With DFT-LDA, we obtain for a nitrogen-on-oxygen substitution in SrCu7O12 (#204) (substituted fraction x = 1/24) a D(E) averaged from about 0.4 eV below to about 0.4 eV above EF of 0.640 states/eV per atom.
With r2SCAN meta-GGA, we obtain for a nitrogen-on-germanium substitution in Ba4GeTeI2 (#10) (substituted fraction x = 1/4) a substitution energy of 0.68 eV.
Calculations on NbO (#221) with SOGGA yield a calculated band gap of 0.00 eV. Measurements on it find a band gap of 0 eV (NaCl type, a metal, no gap).
Calculations on W substituting for Hf in Hf2AsP (R-3m) (1 in 32) with GGA-PBEsol yield a substitution energy of 2.85 eV.
With DFT-LDA, we obtain for Sn4Si4CGe7 (#6) a D(E) averaged from about 0.4 eV below to about 0.4 eV above EF of 0.081 states/eV per atom.
Calculations on Pb substituting for Sb in AgCuSb (P4/nmm) (1 in 8) with HSE06 hybrid DFT yield a D(E) averaged from about 0.4 eV below to about 0.4 eV above EF of 0.266 states/eV per atom.
Calculations on a neutral C-on-Si antisite (site 4 of 4) in TaSi2C3 (Cm) (36-atom cell) with r2SCAN meta-GGA yield a D(E) averaged from about 0.4 eV below to about 0.4 eV above EF of 0.223 states/eV per atom.
Calculations on the (100) surface of RbBaBr3 (Pmmn) (9.8 Å film) with r2SCAN meta-GGA yield a surface energy per unit area of 0.25 J m⁻².
With GGA-PBEsol, we obtain for Ge substituting for Al in Hf3AlN2 (P63/mmc) (1 in 8) a substitution energy of -0.47 eV.
Calculations on a neutral Se-on-Pb antisite in PbCdSeTe (R3m) (28-atom cell) with SCAN0 yield a calculated widest gap in the density of states around EF of 2.669 eV and a calculated energy of the lowest unoccupied state relative to the highest occupied state of 2.669 eV.
With r2SCAN meta-GGA, we obtain for Ti substituting for Zr in ZrFe2 (I41/amd) (under -1.5% of biaxial strain in the (001) plane, 1 in 8) (remark: doubtful) a D(E) averaged from about 0.4 eV below to about 0.4 eV above EF of 0.604 states/eV per atom, a spin polarisation near the Fermi level of -10.60 %, a total spin magnetic moment of the cell of 26.09 Bohr magnetons and a maximum atom-resolved spin moment of 2.221 Bohr magnetons.
Calculations on Ni3Sn2(10-11) (#166) (17.6 Å thin film) with r2SCAN meta-GGA yield a work function of 4.54 eV.
With GGA-PBEsol, we obtain for a lithium-on-silver substitution in Sc4AgCu2Ga (#166) (substituted fraction x = 1/4) a substitution energy of 0.91 eV.
With r2SCAN meta-GGA, we obtain for Co3Ni3Cu(0001) (#176) (10.0 Å thin film) a net spin moment of 1.13 μB per atom.
Calculations on a sheet of Ca2In2S5 (P-3m1) (1 layer) with rVV10 yield a cleavage energy Ecl of 0.33 J m⁻².
With r²SCAN+D3(BJ)-ATM+SOC, we obtain for an arsenic-on-sulfur substitution in Ag2CuSnS4 (#82) (x_As = 25%) a D(E) averaged from about 0.4 eV below to about 0.4 eV above EF of 0.513 states/eV per atom.
Calculations on MgCd2S2Te(11-20) (#156) (10.6 Å thin film) with r2SCAN meta-GGA yield a VBM depth below vacuum of 5.55 eV.
Calculations on SrScIn (#129) with PET-OMAD-S (machine-learned potential) yield an atomic volume of 31.0 Å^3/atom.
With r2SCAN meta-GGA, we obtain for a carbon-on-nitrogen substitution (next to 3 Zr) in Zr3Si3N8 (#146) (substituted fraction x = 1/16) a total spin magnetic moment of the cell of 0.999 Bohr magnetons and a maximum atom-resolved spin moment of 0.205 Bohr magnetons.
Calculations on Zr4NiCu(100) (#97) (6.5 Å thin film) with HSE06 hybrid DFT yield a work function of 3.15 eV.
Calculations on a zirconium-on-platinum substitution in PtS (#131) (substituted fraction x = 1/16) with SOGGA yield a substitution energy of -1.11 eV.
With r²SCAN+D3(BJ), we obtain for Fr3IrF6(110) (#225) (13.6 Å thin film) (remark: doubtful: the cells may differ in a second way, such as a distortion that only some of them made, so their differences needn't come from the stated change) an electron affinity (EA) of 1.30 eV.
Calculations on a neutral germanium vacancy (site 4 of 11) in SnGe11 (#6) (supercell of 24 atoms) with HSE06 hybrid DFT (remark: doubtful: a label or description may not fit the structure that was computed) yield a D(E) averaged from about 0.4 eV below to about 0.4 eV above EF of 0.127 states/eV per atom.
Calculations on ScZr3S (#221) with WC yield a D(E) averaged from about 0.4 eV below to about 0.4 eV above EF of 0.954 states/eV per atom.